Calculated properties

| Compound | Space group | System | Functional | Remark | Ionization potential [eV] |
|---|---|---|---|---|---|
| ordered InTe0.5S0.5 | - | neutral point defect V_{Te} in a sheet, 36-atom cell | TASK | doubtful | 6.0 |
| BeBr4Cu2(100) surface | I-42m | 5.6 Å film | sX-LDA | - | 7.6 |
| BaSnF6 | Fm-3m | (001) surface, 4.5 Å film | PBEsol | - | 8.5 |
| Pb2SSe2Sn(010) surface | Imm2 | 12.0 Å film | MS-PBEl | - | 4.3 |
| AgAuBr4Cl2Cs2(100) surface | I4/mmm | 3.8 Å film | HSEsol | - | 6.9 |
| Bi2CaO4(010) surface | Fdd2 | 8.9 Å film | LDA | - | 5.3 |
| As2O3 | - | sheet | r²SCAN+D3(BJ) | - | 6.3 |
| AsHSr(110) surface | P21/m | 9.5 Å film | HSE06 | - | 4.0 |
| I6MgPb2 | C2/m | isolated sheet, 2 layers | r²SCAN+D3(BJ) | - | 6.3 |
| Na2PtS2(010) surface | Immm | 6.6 Å film | HSE06 | - | 5.3 |
| Cs2S3TeY2(11-20) surface | P3m1 | 10.3 Å film | HISS+SOC | - | 4.1 |
| Sr2Bi2O2S3 | C2/m | (010) surface, 7.9 Å film | PBEsol | - | 4.6 |
| F2O6P2Ti | P-3m1 | isolated sheet, 1 layer | HSE06+D3 | - | 9.1 |
| BaMgO2(100) surface | P4/nmm | 11.8 Å film | r2SCAN | - | 4.2 |
| InGa2P2Sb | Imm2 | (010) surface, 8.2 Å film | HSE06 | - | 4.7 |
| AsBa2MgSb | - | (100)-oriented film, about 10 Å thick (on the ordered crystal's own axes), with Ca for the outermost Ba | PBEsol+D3(BJ) | - | 3.4 |
| Sr2ZnWO6 | I4/m | (100) surface, 11.1 Å film | HSE06 | - | 6.6 |
| Cd2Hg3S3Se2(010) surface | Imm2 | 6.3 Å film | r²SCAN+D3(BJ)-ATM | - | 5.6 |
| RbSTl(11-20) surface | P3m1 | 8.6 Å film | BLYP+D3 | - | 2.9 |
| AuI7Pb2(100) surface | P-1 | 8.6 Å film | r2SCAN | - | 6.2 |
| NaCNS | Pnma | (110) surface, 9.6 Å film | r2SCAN | - | 5.4 |
| perovskite BiInO3(100) surface | Pna21 | 11.9 Å film | HSEsol | - | 6.9 |
| CdHg4S6Zn(010) surface | Cm | 18.4 Å film | PBEsol | - | 5.7 |
| Se3Sn2Sr(010) surface | Pmc21 | 11.0 Å film | HISS | - | 5.4 |
| As2La3P(001) surface | Immm | 12.9 Å film | r2SCAN | - | 3.5 |
| IrNaS2(10-10) surface | P-3m1 | 9.4 Å film | SCAN | - | 4.7 |
| CaN2Si(110) surface | I-42d | 3.7 Å film | r2SCAN | - | 4.3 |
| ordered PbSe0.8Te0.2(100) surface | I4/mmm | 8.7 Å film | r2SCAN | - | 4.7 |
| PbS2SeSn2(001) surface | Cmc21 | 8.8 Å film | PBEsol | - | 4.7 |
| S6TiZr2 | - | neutral point defect V_{S} (next to 1 Ti and 2 Zr) in a sheet, 27-atom cell | HISS | doubtful | 6.4 |
| Cr2TeO6 | - | (001) film, about 9 Å thick, with S for the outermost O | PBEsol | - | 5.4 |
| Ba2GeO2Te2(110) surface | P21/m | 9.3 Å film | r2SCAN | - | 3.2 |